Calculations on substitutional Au on the Zn site in Zn₄Pd₄Ba₃ (space group I4̄2m) (1/12 substitution) with r2SCAN+D3(BJ)-ATM+SOC yield a DOS within ~0.4 eV of EF of 0.524 states/eV per atom.
With DFT-r2SCAN, we obtain for the (110) face of CoCrTi₂ (space group P4/mmm) (6.3 Å thick layer) (remark: doubtful) a WF of 4.40 eV.